Relaxed structures from a DFT study of these cases:
- the etch step (*Ge)3GeCl + F(g) → (*Ge)2GeClF + *Ge• (F• breaking the Ge-Ge back bond) on Ge(111), with one Cl on each top Ge atom
- the etch step F(g) → F (on the site's own Ge), with none of the surface's bonds parted (the first reaction of F• near the Ge-Ge back bond of (*Ge)3GeCl) on Ge(111), with one Cl on each top Ge atom

They can include metastable forms, forms that only their symmetry keeps from distorting, and reference structures, such as a clean host or a free molecule. Many lattices were held, and may come from another functional. Learned potentials proposed many of the starting structures, and made any amorphous part.

A slab (9 Cl, 1 F, 54 Ge and 9 H atoms, net moment 1 μB), relaxed in r2SCAN+rVV10 with the first 27 atoms held:
73
Lattice="11.9997 0 0 -5.9999 10.3921 0 0 0 25" pbc="T T F"
H 0 0 6
H 4 0 6
H 8 0 6
H -2 3.464 6
H 2 3.464 6
H 6 3.464 6
H -4 6.928 6
H 0 6.928 6
H 4 6.928 6
Ge 0 0 7.541
Ge 4 0 7.541
Ge 8 0 7.541
Ge -2 3.464 7.541
Ge 2 3.464 7.541
Ge 6 3.464 7.541
Ge -4 6.928 7.541
Ge 0 6.928 7.541
Ge 4 6.928 7.541
Ge 0 2.309 8.357
Ge 4 2.309 8.357
Ge 8 2.309 8.357
Ge -2 5.773 8.357
Ge 2 5.773 8.357
Ge 6 5.773 8.357
Ge -4 9.237 8.357
Ge 0 9.237 8.357
Ge 4 9.237 8.357
Ge 0 2.311 10.797
Ge 4.002 2.315 10.797
Ge 8.003 2.308 10.793
Ge -1.995 5.764 10.798
Ge 2 5.769 10.808
Ge 5.999 5.784 10.797
Ge -3.999 9.232 10.782
Ge 0.012 9.234 10.796
Ge 4.021 9.231 10.793
Ge 2.001 1.143 11.602
Ge 10.001 1.149 11.621
Ge 6.001 1.153 11.618
Ge 4.005 4.626 11.647
Ge 7.995 4.617 11.619
Ge -2.003 8.081 11.6
Ge 2.019 8.081 11.635
Ge 0.005 4.616 11.656
Ge 6.008 8.081 11.662
Ge 1.974 1.107 14.035
Ge -2.043 8.066 14.033
Ge 5.991 1.135 14.065
Ge 10.03 1.154 14.072
Ge 0.029 4.623 14.121
Ge 4.023 4.551 14.098
Ge 8.018 4.61 14.069
Ge 5.843 7.975 14.109
Ge 1.973 8.125 14.086
Ge 7.937 6.923 14.84
Ge 5.99 10.306 14.843
Ge -2.019 10.367 14.832
Ge 8.014 0.028 14.85
Ge 2.003 3.396 14.89
Ge 6.033 3.436 14.857
Ge -1.98 3.463 14.858
Ge -0.04 6.947 14.889
Ge 3.639 6.703 15.217
F 2.252 5.935 16.113
Cl 0.042 0.066 16.994
Cl 2 3.112 17.023
Cl 9.987 3.448 17.016
Cl 6.014 3.455 17.015
Cl -3.902 6.91 16.99
Cl -0.316 7.102 17.017
Cl -1.999 10.384 16.987
Cl 2.012 10.382 17.009
Cl 4.625 7.249 17.057

A slab (9 Cl, 1 F, 54 Ge and 9 H atoms, net moment 1 μB), relaxed in r2SCAN+rVV10 with the first 27 atoms held:
73
Lattice="11.9997 0 0 -5.9999 10.3921 0 0 0 25" pbc="T T F"
H 0 0 6
H 4 0 6
H 8 0 6
H -2 3.464 6
H 2 3.464 6
H 6 3.464 6
H -4 6.928 6
H 0 6.928 6
H 4 6.928 6
Ge 0 0 7.541
Ge 4 0 7.541
Ge 8 0 7.541
Ge -2 3.464 7.541
Ge 2 3.464 7.541
Ge 6 3.464 7.541
Ge -4 6.928 7.541
Ge 0 6.928 7.541
Ge 4 6.928 7.541
Ge 0 2.309 8.357
Ge 4 2.309 8.357
Ge 8 2.309 8.357
Ge -2 5.773 8.357
Ge 2 5.773 8.357
Ge 6 5.773 8.357
Ge -4 9.237 8.357
Ge 0 9.237 8.357
Ge 4 9.237 8.357
Ge 0.004 2.312 10.796
Ge 4.003 2.314 10.797
Ge 8 2.307 10.792
Ge -1.998 5.783 10.795
Ge 2.002 5.772 10.807
Ge 5.997 5.767 10.798
Ge -3.984 9.226 10.783
Ge -0.007 9.23 10.795
Ge 4.001 9.232 10.798
Ge 2.005 1.141 11.603
Ge 6.001 1.151 11.622
Ge 10.001 1.153 11.618
Ge -0.005 4.625 11.643
Ge 8.003 4.617 11.62
Ge 1.992 8.083 11.645
Ge 6.013 8.083 11.607
Ge 3.996 4.62 11.661
Ge -1.996 8.08 11.669
Ge 2.052 1.114 14.036
Ge 6.06 8.054 14.038
Ge 10.03 1.132 14.065
Ge 5.994 1.152 14.071
Ge -0.01 4.565 14.095
Ge 3.984 4.627 14.123
Ge 7.997 4.618 14.069
Ge -1.792 7.96 14.12
Ge 2.041 8.114 14.095
Ge 8.01 0.022 14.846
Ge 9.983 3.438 14.847
Ge -3.91 6.939 14.833
Ge -1.971 10.304 14.835
Ge -5.955 10.363 14.822
Ge 2.006 3.403 14.891
Ge 5.993 3.465 14.854
Ge 4.053 6.952 14.889
Ge 0.348 6.727 15.213
F 1.752 5.916 16.083
Cl 3.989 0.076 16.987
Cl 2.018 3.107 17.022
Cl -1.991 3.456 17.006
Cl 6.018 3.455 17.012
Cl 7.935 6.896 16.985
Cl 4.32 7.09 17.014
Cl -5.98 10.379 16.977
Cl 2.009 10.387 17.005
Cl -0.569 7.259 17.1

A slab (9 Cl, 1 F, 54 Ge and 9 H atoms, net moment 1 μB), relaxed in r2SCAN+rVV10 with the first 27 atoms held:
73
Lattice="11.9997 0 0 -5.9999 10.3921 0 0 0 25" pbc="T T F"
H 0 0 6
H 4 0 6
H 8 0 6
H -2 3.464 6
H 2 3.464 6
H 6 3.464 6
H -4 6.928 6
H 0 6.928 6
H 4 6.928 6
Ge 0 0 7.541
Ge 4 0 7.541
Ge 8 0 7.541
Ge -2 3.464 7.541
Ge 2 3.464 7.541
Ge 6 3.464 7.541
Ge -4 6.928 7.541
Ge 0 6.928 7.541
Ge 4 6.928 7.541
Ge 0 2.309 8.357
Ge 4 2.309 8.357
Ge 8 2.309 8.357
Ge -2 5.773 8.357
Ge 2 5.773 8.357
Ge 6 5.773 8.357
Ge -4 9.237 8.357
Ge 0 9.237 8.357
Ge 4 9.237 8.357
Ge -0.004 2.322 10.799
Ge 4.001 2.293 10.764
Ge 8.009 2.321 10.8
Ge -1.997 5.78 10.795
Ge 2.008 5.781 10.795
Ge 5.996 5.779 10.795
Ge -4.014 9.229 10.812
Ge 0.022 9.233 10.812
Ge 4.004 9.25 10.815
Ge 2.005 1.164 11.589
Ge 5.999 1.168 11.59
Ge 0.006 4.635 11.623
Ge 4.003 4.6 11.568
Ge 8.002 4.634 11.622
Ge -1.993 8.09 11.619
Ge 10.004 1.164 11.654
Ge 2.032 8.079 11.679
Ge 5.977 8.077 11.68
Ge 2.027 1.227 14.018
Ge 5.98 1.232 14.02
Ge 4.004 4.684 13.993
Ge 10.002 1.167 14.119
Ge 0.002 4.64 14.076
Ge 8.008 4.642 14.074
Ge -1.992 8.131 14.07
Ge 1.987 8.11 14.16
Ge 6.024 8.108 14.162
Ge 4.005 0.061 14.826
Ge 2.034 3.535 14.833
Ge 5.976 3.542 14.833
Ge 0.063 0.081 14.865
Ge 7.942 0.081 14.864
Ge -1.996 3.49 14.861
Ge -3.966 6.948 14.875
Ge -0.019 6.946 14.879
Ge 4.002 7.377 15.368
F 3.987 5.803 16.2
Cl 4.005 0.043 16.982
Cl 0.338 0.375 16.986
Cl 7.676 0.36 16.989
Cl -1.995 3.535 17.019
Cl 2.018 3.512 16.985
Cl 5.997 3.519 16.986
Cl 0.009 6.949 17.039
Cl -3.978 6.951 17.034
Cl 4.012 8.467 17.216
